Crystal  Theory  Result
I4/m Ga₂Te₅(100) deposited on P-42₁m BaTe₃(100)  r²SCAN+rVV10 with HSE06 band edges  valence band step from BaTe₃ to Ga₂Te₅ 0.0981 eV; conduction band step from BaTe₃ to Ga₂Te₅ 0.211 eV
F-43m CdSe(100) deposited on C2/m Ga₂O₃(100)  r²SCAN+rVV10 with HSE06 band edges  valence band step from Ga₂O₃ to CdSe 2.40 eV; conduction band step from Ga₂O₃ to CdSe -0.376 eV
P2₁2₁2₁ BeO₂H₂(001) deposited on P4₂/mnm SnO₂(100)  r²SCAN+rVV10 with HSE06 band edges  valence band step from SnO₂ to BeO₂H₂ 0.0598 eV; conduction band step from SnO₂ to BeO₂H₂ 4.81 eV
I-42d AgGaTe₂(101) deposited on P2₁/m V₂O₅(001)  r²SCAN+rVV10 with HSE06 band edges  valence band step from V₂O₅ to AgGaTe₂ 2.55 eV; conduction band step from V₂O₅ to AgGaTe₂ 0.774 eV
R-3 MgTiO₃(01-12) deposited on I4₁/amd SrCu₂O₂(100)  r²SCAN+rVV10 with HSE06 band edges  valence band step from SrCu₂O₂ to MgTiO₃ -1.93 eV; conduction band step from SrCu₂O₂ to MgTiO₃ 0.246 eV
P63/mmc MoS2(0001) on P-31m SrSb2O6(11-20)  r²SCAN+rVV10 with HSE06 band edges  valence band step from SrSb₂O₆ to MoS₂ 3.05 eV; conduction band step from SrSb₂O₆ to MoS₂ -0.363 eV
Cmce KO(111) deposited on F-43m GaAs(111)B, lattice match 2  r²SCAN+rVV10 with HSE06 band edges  valence band step from GaAs to KO -0.781 eV; conduction band step from GaAs to KO 2.15 eV
P-1 Ca₂V₂O₇(001) deposited on P6₃/mmc WSe₂(0001)  r²SCAN+rVV10 with HSE06 band edges  valence band step from WSe₂ to Ca₂V₂O₇ -2.60 eV; conduction band step from WSe₂ to Ca₂V₂O₇ 0.498 eV
F-43m AlP(110) on Pnma SrIn2O4(001)  r²SCAN+rVV10 with HSE06 band edges  valence band step from SrIn₂O₄ to AlP 1.79 eV; conduction band step from SrIn₂O₄ to AlP 0.569 eV
F-43m ZnTe(110) on P3121 BaZnO2(10-10), fit 2  r²SCAN+rVV10 with HSE06 band edges  valence band step from BaZnO₂ to ZnTe 1.53 eV; conduction band step from BaZnO₂ to ZnTe -0.420 eV
Fm-3m HfO₂(110) deposited on Ia-3 In₂O₃(110)  r²SCAN+rVV10 with HSE06 band edges  valence band step from In₂O₃ to HfO₂ 0.512 eV; conduction band step from In₂O₃ to HfO₂ 3.34 eV
Pca2₁ ZrO₂(110) deposited on Fm-3m Cs₂SnCl₆(110)  r²SCAN+rVV10 with HSE06 band edges  valence band step from Cs₂SnCl₆ to ZrO₂ 0.892 eV; conduction band step from Cs₂SnCl₆ to ZrO₂ 2.47 eV
P6₃/mmc MoTe₂(0001) deposited on P-6m2 InSe(0001)  r²SCAN+rVV10 with HSE06 band edges  valence band step from InSe to MoTe₂ 0.503 eV; conduction band step from InSe to MoTe₂ 0.611 eV
Fm-3m Mg2Si(111) on P63mc MgTe(10-10)  r²SCAN+rVV10 with HSE06 band edges  valence band step from MgTe to Mg₂Si 1.63 eV; conduction band step from MgTe to Mg₂Si -0.941 eV
I4/mmm Ca₄Sb₂O(001) deposited on Fd-3m Si(111)  r²SCAN+rVV10 with HSE06 band edges  valence band step from Si to Ca₄Sb₂O -0.325 eV; conduction band step from Si to Ca₄Sb₂O -0.0761 eV
Pnma Sb₂S₃(100) deposited on Pm-3m SrTiO₃(110)  r²SCAN+rVV10 with HSE06 band edges  valence band step from SrTiO₃ to Sb₂S₃ 1.15 eV; conduction band step from SrTiO₃ to Sb₂S₃ -0.402 eV
Fm-3m CaF₂(110) deposited on F-43m GaAs(110)  r²SCAN+rVV10 with HSE06 band edges  valence band step from GaAs to CaF₂ -5.63 eV; conduction band step from GaAs to CaF₂ 2.55 eV
R-3m RbYS₂(10-14) deposited on P-4m2 AlInAs₂(100) [zincblende (110)]  r²SCAN+rVV10 with HSE06 band edges  valence band step from AlInAs₂ to RbYS₂ -1.45 eV; conduction band step from AlInAs₂ to RbYS₂ 0.368 eV
Fm-3m Ar(110) on I-42d CuGaS2(110)  r²SCAN+rVV10 with HSE06 band edges  valence band step from CuGaS₂ to Ar -5.15 eV; conduction band step from CuGaS₂ to Ar 3.08 eV
P-3m1 MgAl2C2(10-11) on Pnma LaFeO3(001), fit 2  r²SCAN+rVV10 with HSE06 band edges  valence band step from LaFeO₃ to MgAl₂C₂ 2.02 eV; conduction band step from LaFeO₃ to MgAl₂C₂ 0.884 eV
F-43m InP(110) deposited on Fm-3m Cs₂ZrCl₆(110)  r²SCAN+rVV10 with HSE06 band edges  valence band step from Cs₂ZrCl₆ to InP 3.03 eV; conduction band step from Cs₂ZrCl₆ to InP -0.509 eV
P2₁/m Bi₂In₄S₉(001) deposited on P-43m Cu₃VSe₄(110)  r²SCAN+rVV10 with HSE06 band edges  valence band step from Cu₃VSe₄ to Bi₂In₄S₉ -1.16 eV; conduction band step from Cu₃VSe₄ to Bi₂In₄S₉ -0.549 eV
Fm-3m SnTe(110) deposited on F-43m GaN(110)  r²SCAN+rVV10 with HSE06 band edges  valence band step from GaN to SnTe 2.05 eV; conduction band step from GaN to SnTe -0.698 eV
R3m MoS₂(0001) deposited on Fm-3m CeO₂(111)  r²SCAN+rVV10 with HSE06 band edges  valence band step from CeO₂ to MoS₂ 1.31 eV; conduction band step from CeO₂ to MoS₂ -0.754 eV